formula, space group, case, theory, remark, result
ordered In0.5Al0.5N(100) surface, Pna21, 8.6 Å thick, DFT-PBEsol, -, electron affinity 4.3 eV
Hf3S5Se, Cm, "nanosheet, N = 2 layers", PBE+D3(BJ), -, ionization potential 6.0 eV
ordered BiSbS1.5Te1.5, Cm, "nanosheet, N = 2 layers", PBE+D3(BJ), doubtful, electron affinity 5.3 eV
ZnAg3, Cmmm, "neutral antisite Zn on the Ag sublattice (next to 10 Ag and 2 Zn), 32 atoms per supercell", DFT-PBE, -, density of states within about 0.4 eV of the Fermi level 0.267 states/eV per atom
ScRu, R-3m, "neutral missing Ru atom, +2% biaxial (111) strain, 32-atom supercell, Sc-rich conditions", DFT (LDA), doubtful: it includes the strain energy of another functional's geometry, defect formation energy 0.4 eV
PtCuAl4, P4/mmm, "neutral interstitial Pt, 24-atom host supercell, chemical potentials taken from the elemental phases", MACE-MPA-0 (machine-learned potential), -, defect formation energy -2.2 eV
Cu3Ni, Pm-3m, -, DFT-PBEsol, -, bulk modulus 184 GPa
magnesium stannide (Mg2Sn), P-62m, -, DFT-r2SCAN, -, density of states within about 0.4 eV of the Fermi level 0.404 states/eV per atom
Cd2ZnSe3(100) surface, I-4m2, 6.4 Å thick, DFT-PBE, -, surface energy 0.3 J/m²
ordered AlAs0.5Sb0.5, R3m, -, mBJ, -, computed widest gap near the Fermi level 1.318 eV; computed gap between filled and empty levels 1.318 eV
cubic strontium disilicide(001) surface, -, 9.7 Å thick, WC, -, work function 3.5 eV
CdCl2, R-3m, "sheet, 4 layers", r2SCAN+D4, -, electron affinity 4.0 eV
PdPt2SeS5, -, sheet, DFT-HSE06, doubtful, electron affinity 4.7 eV
WSTe, -, "neutral missing S atom in a sheet, 36 atoms per supercell", HSE06@PBE, doubtful, ionization potential 4.4 eV
Ga3P2As, Cm, "(010) surface, 17.5 Å film", DFT (LDA), -, electron affinity 4.4 eV
LaCuGa3, I4mm, "neutral missing Ga atom (5-fold site), 25-atom host supercell, chemical potentials taken from the elemental phases", DFT-PBEsol, -, defect formation energy 1.9 eV